[harmonic transition-state theory on r²SCAN+rVV10//rev-vdW-DF2] scission of surface-bound CH3CH(CH3)NCH(O)CHNCH(CH3)CH3 into surface-bound CH3CH(CH3)NCHCHO and CH3CH(CH3)N on Ni(111) (remark: the same calculation in rev-vdW-DF2 missed its lab check on barriers): log10 of the forward rate constant in s⁻¹ (200 °C) = 6.5, log10 of the forward rate constant in s⁻¹ (300 °C) = 7.7, log10 of the forward rate constant in s⁻¹ (400 °C) = 8.6, log10 of the backward rate constant in s⁻¹ (300 °C, per site at unit coverages) = -2.0
[harmonic transition-state theory on optB88-vdW//rev-vdW-DF2] reaction Ni(iPr-amd)2* → Ni(CH3CH(CH2)NC(CH3)NCH(CH3)CH3)(iPr-amd)* + H* on Al/Ni-terminated NiAl(110) precovered with 2.4 CH3 per nm², 1.64 nm² cell, iPr-amd: N,N'-diisopropylacetamidinate (remark: the same calculation in rev-vdW-DF2 missed its lab check on clean surfaces' barriers; may be too fast, as any rise to the separated fragments isn't counted): log10 of the forward rate constant in s⁻¹ (200 °C) = 0.8, log10 of the forward rate constant in s⁻¹ (300 °C) = 3.0, log10 of the forward rate constant in s⁻¹ (400 °C) = 4.5
[harmonic transition-state theory on optB88-vdW//rev-vdW-DF2] the reaction Ru(C6H6)(chd)* → Ru(chd)* + C6H6* on Ru/Si-terminated CsCl-type RuSi(110), chd: 1,3-cyclohexadiene (remark: the same calculation in rev-vdW-DF2 missed its lab check on barriers; only an estimate, as no saddle converged): log10 of the forward rate constant in s⁻¹ (200 °C) = -9.2, log10 of the forward rate constant in s⁻¹ (300 °C) = -5.3, log10 of the forward rate constant in s⁻¹ (400 °C) = -2.6, log10 of the backward rate constant in s⁻¹ (300 °C, per site at unit coverages) = -17.4, log10 of the reaction probability per collision from the gas (300 °C) = -15.2
[harmonic transition-state theory on rev-vdW-DF2] SiH2F2* → SiH2F* + F* on the Si-terminated TaSi2(10-12) surface (remark: this method missed its lab check on barriers): log10 of the forward rate constant in s⁻¹ (200 °C) = 6.8, log10 of the forward rate constant in s⁻¹ (300 °C) = 7.8, log10 of the forward rate constant in s⁻¹ (400 °C) = 8.6, log10 of the backward rate constant in s⁻¹ (300 °C, per site at unit coverages) = 8.3, log10 of the reaction probability per collision from the gas (300 °C) = -2.4